First-principles data

| formula | space group | system | theory | formation energy [eV] |
|---|---|---|---|---|
| ordered In<sub>0.25</sub>Ga<sub>0.75</sub>N | No. 186 | v<sub>Ga</sub><sup>×</sup>, relative to the pure elements, supercell of 32 atoms | PBE | 6.74 |